Calculated properties

Compound & Space group & Case & Functional & Remark & Result \\
\hline
reaction of HF with Zr(OH)2F–OZr(OH)3 (model compound for ZrO2) that cleaves the Zr–O linkage in aqueous solution & - & 3 further explicit waters, etchant at 1 mol/L, a path on which the metal first binds the new group & r²SCAN-D4/SMD//B3LYP-D4 & this method missed its lab check; the metal has fewer neighbors than in many solids, so may react far more easily than its film; the metal may hold too few waters; ωB97M-V's barriers on metals are below measured ones; forms with a further bridge, which can be much lower, were left out & effective activation Gibbs energy at 25 °C (maximum rise above the lowest preceding minimum, reactants included) 44.5 kJ mol⁻¹; log10 of the pseudo-first-order Eyring rate constant per bond in s⁻¹ at 25 °C and 1 mol/L etchant 5.0 \\
amorphous SiO2 surface with 4.1 OH groups per nm² & - & band of the N-C stretch of CH3 bonded to N (mixed with the C-C stretch of CH3 bonded to C; 2 modes per cell) at the reacting site after the step O-H* + O-Hf(NEtMe)3* → (O)2Hf(NEtMe)2* + HNEtMe (earlier: Hf(NEtMe)4 binds at O-H and loses NEtMe as HNEtMe), 1.5 nm² cell & DFT (PBEsol) & not checked against measurements; one small patch, and a learned potential made the glass; the product may have lower forms; rough, from few k-points & integrated IR absorption intensity per cell, summed over both in-plane polarisations 270 km/mol \\
reaction of H3PO4 with TaO(OH)2–OTaO(OH)2 (model compound for Ta2O5) that cleaves the Ta–O linkage in aqueous solution & - & 6 further explicit waters, etchant at 1 mol/L, a path on which the metal first binds the new group & PBE0-D3(BJ)/SMD//B3LYP-D4 & this method missed its lab check; includes the metal's uptake of water; the metal may hold too few waters; forms with a further bridge, which can be much lower, were left out & ΔG of the reactant complex vs. separated reactants (25 °C) -94.4 kJ mol⁻¹; Gibbs energy of activation Δ‡G for TS1 measured from the isolated reactants (formation of the Ta-O bond, 25 °C) -50.9 kJ mol⁻¹; G(first intermediate) − G(separated reactants) at 25 °C (intermediate with the bond intact and a new non-water group on the metal) -117.3 kJ mol⁻¹; Gibbs free energy of the second intermediate (bond intact, new non-water ligand on the metal) relative to the separated reactants at 25 °C -83.3 kJ mol⁻¹; IM3 free energy (ΔG) measured from the separate reactants at 25 °C with a new group other than water attached to the metal before bond cleavage -60.8 kJ mol⁻¹; G_rel of the 4th TS (Ta–O bond-breaking step, 25 °C, separated reactants as reference) -50.0 kJ mol⁻¹ \\
adsorbed NH2NH on Ru(10-15) with preadsorbed O at 8.9 atoms/nm² & - & 1.35 nm² cell & rev-vdW-DF2 & this method missed its lab check on clean surfaces; the layer rearranges into a higher form than its reference, and a lower one may exist; the search may have missed a lower arrangement of the layer & energy of formation from NH3(g) and H2(g) 0.49 eV; change in adsorption energy relative to the clean surface (positive = weaker binding) 0.56 eV \\
In2O3 with an amorphous structure & - & O atom (bonded to 4 In; to 3 In without the defect; 2.75 Å from the defect) at an O vacancy holding two H (charge 0; as two H on metals; the missing O was bonded to 4 In; nearest metals In at 2.0 Å, In at 2.2 Å, In at 2.3 Å, In at 2.4 Å and In at 3.3 Å) & HSE06 on r²SCAN geometries & such values missed their lab check; a learned potential made the glass & ¹⁷O quadrupolar coupling constant C_Q 3.55 MHz \\
clean GaAs(110) surface & - & etch step *AsH2 + *AsH → *As + AsH3(g) (AsH3 forming from AsH2 and a neighbouring AsH; once the site has reacted with 3 HBr), 1.35 nm² cell & r²SCAN+rVV10 & not checked against measurements; other bonds change too; the initial surface may have a lower form & reaction energy (to the separated products, at the best site found) 0.96 eV \\
β-Si3N4(10-10) with 4.5 NH2 and 4.5 NH per nm² & - & band of the scissor of NH2 bonded to Si (the lower in wavenumber of 2 such; one mode per cell) at the reacting site after the step N-H* + Hf(NMe2)4 → N-Hf(NMe2)3* + HNMe2, 1.3 nm² cell & rev-vdW-DF2 & such values missed their lab check in r2SCAN+rVV10; the product may have lower forms & vibrational frequency in the harmonic approximation 1515 cm-1 \\
Mo diffusion along the Σ5(310)[001] STGB in fcc Rh & - & - & RPBE & the same calculation in r2SCAN missed its lab check & relative energy of substitutional Mo, referenced to the most stable Mo state there 0.00 eV; energy of the Mo interstitial/interstitialcy relative to the lowest-energy Mo configuration there 1.07 eV \\
hydroxylated m-HfO2(001) with 7.6 bridging OH/nm² & - & band of the antisymmetric Hf-O stretch of O bonded to three Hf (mixed with the bend of OH bonded to three Hf; antisymmetric Hf-O stretch of OH bonded to two Hf; the 2nd highest in wavenumber of 3 such; one mode per cell) at the reacting site after the step O-H* + HfCl4 → O-HfCl3* + HCl, 1.1 nm² cell & rev-vdW-DF2 & such values missed their lab check in r2SCAN+rVV10; the product may have lower forms; less sure, as it couples to atoms that were held & vibrational frequency in the harmonic approximation 579 cm-1 \\
ZrSiO4 & I4_1/amd & F_O-H_i, charge 0, C1 symmetry, local vibrational mode: the 2nd highest of 4, a bend or wag of H across its bond to Si & DFT (r2SCAN) & - & ¹⁶O → ¹⁸O isotope shift of the harmonic frequency for a nearby O atom -1.5 cm-1 \\
amorphous Al2O3 with 7.2 OH per nm² & - & Hf atom (bonded to 4 N, and to O of the surface) of intact adsorbed Hf(NEtMe)4, coverage 0.45 per nm² & HSE06 ΔSCF on r²SCAN+rVV10 geometries & its lab check passed, but had no case like this; one small patch, and a learned potential made the glass; the surface is metastable, as it has a lower form; its calibration, in a metal, may not carry over; at best metastable, as a reacted form is lower; less sure for a transition metal in a compound & Hf 4f7/2 core-level binding energy (CLBE, from the surface's pre-adsorption vacuum level, aligned to one measured peak) 20.91 eV \\
amorphous In-Ga-Zn oxide (In:Ga:Zn = 1:1:4) & - & 48 Zn atoms, defect-free, quenched sample 5 & DFT (r2SCAN) & not checked against measurements; a learned potential made the glass & initial-state ΔBE(Zn 1s), avg. of the 39 atoms bonded to 4 O vs. avg. of all Zn 0.00 eV; initial-state ΔBE(Zn 1s), avg. of the 8 atoms bonded to 5 O vs. avg. of all Zn -0.05 eV \\